DFT results

ωB97X-D3(BJ) predicts that the reactant complex of the gas-phase silylation Hf(N(CH3)2)3Cp + SiH4 → Hf(N(CH3)2)2(SiH3)Cp + HN(CH3)2 (singlet) has a r_Hf–N (bond cleaved in the reaction) of 2.07 Å, a Mayer bond order (MBO) of the Hf–N bond cleaved during the reaction of 1.01, a r_H–Si (bond cleaved in the reaction) of 1.48 Å, a Mayer bond order (MBO) of the H–Si bond cleaved during the reaction of 0.94, a Hf–Si distance (bond formed in the reaction) of 4.95 Å and a Mayer bond order of the new Hf–Si bond made by the reaction of 0.00.
ωB97X-D3(BJ) predicts that an intermediate of the gas-phase reaction Hf(N(CH3)2)3Cp + cyclo[NHSiH2NHSiH2] → Hf(NHSiH2NHSiH2N(CH3)2)(N(CH3)2)2Cp (singlet, with both the old and the new bonds, off the path; second reactant: a molecular model of a silazane ring of two Si; surface modeled: silicon nitride) has a r_Hf–N (bond cleaved in the reaction) of 2.38 Å, a Mayer bond order (MBO) of the Hf–N bond cleaved during the reaction of 0.40, a r_Si–N (bond cleaved in the reaction) of 1.87 Å, a Mayer bond order (MBO) of the Si–N bond cleaved during the reaction of 0.73, a Hf–N distance (bond formed in the reaction) of 2.33 Å and a Mayer bond order of the new Hf–N bond made by the reaction of 0.49.